clean molybdenum (110) surface, reaction Mo(PhEt)2 → C16H19Mo* + H* (by C-H scission; Mo(PhEt)2 = bis(ethylbenzene)molybdenum), 1.12 nm² periodic slab, gas held at 10 Pa by transition-state theory on r2SCAN+rVV10 (remark: this method missed its lab check on sticking probabilities; a lower path may exist; a structure isn't fully relaxed; crowded by its periodic images; the adsorbed molecule has a nearly broken bond) → common logarithm of the net per-site reaction rate in s⁻¹ at 150 °C, competition from other reactions ignored 4.2, common logarithm of the net per-site reaction rate in s⁻¹ at 250 °C, competition from other reactions ignored 4.1, common logarithm of the net per-site reaction rate in s⁻¹ at 350 °C, competition from other reactions ignored 4.1, common logarithm of the net per-site reaction rate in s⁻¹ at 450 °C, competition from other reactions ignored 4.0
oxygen vacancy in 3:2:1 amorphous In-Ga-Zn oxide (In:Ga:Zn cation ratio) by HSE06 (relaxed in HSE06) (remark: a learned potential made the glass; not checked against measurements; the RPA puts such levels lower in energy; some of its traps are shallow in r2SCAN, and may ionise in a larger cell) → standard deviation of the ε(+2/0) transition level across defect sites 0.30 eV, standard deviation of the (+2/0) charge transition level over sites, after any downhill hop in each charge state 0.29 eV, standard deviation over sites of the +2/0 transition level, both charges at one site 0.28 eV
amorphous In-Ga-Zn oxide (In:Ga:Zn = 1:1:4), O atom (bonded to 2 Ga and 1 Zn; 2.81 Å from the defect) at interstitial H (charge -1; as H on metal; nearest metals Ga at 1.5 Å, In at 2.3 Å, Zn at 2.5 Å, Zn at 2.5 Å and Zn at 3.1 Å) by DFT (r2SCAN) (remark: such values missed their lab check; a learned potential made the glass; usually not the lowest form at this charge; includes a lasting rearrangement of the glass) → ¹⁷O quadrupolar coupling constant C_Q 4.93 MHz, electric field gradient asymmetry parameter 0.44
OH-terminated amorphous SiO₂ (4.1 OH nm⁻²), reaction O-H* + Hf(NMe2)4 → O-Hf(NMe2)3* + HNMe2 (Hf(NMe2)4 = tetrakis(dimethylamido)hafnium) at a full inhibitor layer of butylphosphonic acid (bound by BuPO3H2 + OH* → PC4H10O3* + H2O; 3.4 per nm²), 1.45 nm² periodic slab, gas held at 10 Pa by transition-state theory on r2SCAN+rVV10 (remark: not checked against measurements; from a constrained structure, not a true saddle; one patch of a glass that a learned potential made; the final products' energy is unknown; the slab has a lower form; with estimated vibrations) → common logarithm of the net per-site reaction rate in s⁻¹ at 150 °C, competition from other reactions ignored -52.3, common logarithm of the net per-site reaction rate in s⁻¹ at 250 °C, competition from other reactions ignored -43.3, common logarithm of the net per-site reaction rate in s⁻¹ at 350 °C, competition from other reactions ignored -37.2
Au self-diffusion along the Σ11 (113)[1-10] symmetric tilt grain boundary in fcc Au by DFT (PBEsol) (remark: the same calculation in r2SCAN missed its lab check; may depend on the cell's width) → Em^SIA along [11̄0] for Au 0.33 eV, Em^SIA along [332̄] for Au 0.33 eV
W(CO)₆ on Ru(0001) with every fcc hollow filled by H, intact molecule, surface coverage 0.99 nm^-2 by r2SCAN+rVV10 (remark: not checked against measurements) → adsorption energy E_ads (negative = exothermic) -0.48 eV
substitutional S at the Mo site in a freestanding 2H-MoS₂ monolayer under a tensile biaxial strain of 4% by r2SCAN+rVV10 (remark: such values missed their lab check) → (+/0) level relative to the valence band maximum -0.38 eV, (+/0) level's depth below the conduction band minimum 1.26 eV, (+1/0) charge transition level relative to the vacuum level -6.28 eV, (0/-) level relative to the valence band maximum 0.99 eV, (0/-) level's depth below the conduction band minimum -0.11 eV, (0/-1) charge transition level relative to the vacuum level -4.91 eV
fluorinated (110) surface of rutile SnO₂ bearing 9.3 F atoms per nm², reaction Sn* + 4 F* + 2 Hacac(g) → Sn vacancy + SnF2(acac)2(g) + 2 HF(g) at a top Sn atom (originally bonded to 5 O and 1 F), 1.29 nm² supercell by rev-vdW-DF2//r2SCAN+rVV10 (remark: r2SCAN+rVV10 missed its lab check on which materials etch; sensitive to the slab's thickness) → overall reaction energy per removed atom 3.93 eV
an isolated pair of neutral Sc and Zr atoms, lowest electronic state found, head-on collision, by centre-of-mass energy by scalar-relativistic PBE0 (remark: not checked against measurements) → classical turning point at 1000 eV 0.569 Å, classical turning point at 3000 eV 0.3899 Å
YNi4P2 [P42/mnm], r2SCAN structure by LAK + Boltzmann transport with a constant mean free path (remark: not checked against measurements) → transverse Lorentz-force magnetoresistance Δρ/ρ (mean over three axes, B × MFP = 100 T nm) 3.5 %, transverse Lorentz-force magnetoresistance Δρ/ρ (mean over three axes, B × MFP = 1000 T nm) 64 %, orbital magnetoresistance with field parallel to current (average of three axes, B times mean free path = 100 T nm) 1.6 %, orbital magnetoresistance with field parallel to current (average of three axes, B times mean free path = 1000 T nm) 24 %
gaseous ZrCl4(NHMe2), name: tetrachloro(dimethylamine)zirconium by ωB97M-V without VV10//ωB97X-D3(BJ) → total dipole moment 5.87 D
wurtzite aluminium nitride [P6₃mc], sodium interstitial defect, q = +1, defect density 1×10²⁰ cm⁻³, without phonon-carrier scattering, orientational average by PBEsol (partly with r2SCAN force constants) + T-matrix and Boltzmann transport (remark: the same calculation in r2SCAN missed its lab check on dopants that give free carriers; the defect's scattering is probably a little low) → phonon heat conductivity at a temperature of 200 K 315 W/m-K, phonon heat conductivity at a temperature of 400 K 139 W/m-K, phonon heat conductivity at a temperature of 600 K 92.3 W/m-K
w-AlN with 6.25% Zr and 2.08% compensating vacancies on the cation sublattice, (0001) film, εxx = εyy = -3%, single SQS cell (Al₄₄Zr₃N₄₈) by DFT (r2SCAN) (remark: the same calculation in r2SCAN+rVV10 missed its lab check) → electromechanical coupling factor kt² 8.6 %
OH-terminated amorphous TiO₂ (4.1 OH nm⁻²), tricarbonyl(trimethylenemethane)ruthenium adsorbed on a full inhibitor layer of (dimethylamino)trimethylsilane (bound by SiMe3(NMe2) + H* → SiC3H9* + C2H7N; 3.4 per nm²), less one molecule per cell,, surface cell area 1.46 nm² by r2SCAN+rVV10 (remark: not checked against measurements; one patch of a glass that a learned potential made) → adsorption energy of the intact molecule, negative when bound -0.61 eV
gaseous MoOCl4⁺, doublet, cation of: tetrachlorooxomolybdenum by ωB97X-D3(BJ) → maximum Cl–Mo–O valence angle 106 deg
the reaction SiBr3* → SiBr2* + Br* on W(110) by rev-vdW-DF2 (remark: a reactant or product has no intact minimum; further bonds break past the saddle) → breaking Si-Br bond distance at the TS 2.50 Å, TS imaginary mode frequency with a frozen slab (absolute value) 23 cm^-1, net QTAIM charge on the adsorbate in the transition state -0.56 e, ZPE correction to the forward barrier -0.01 eV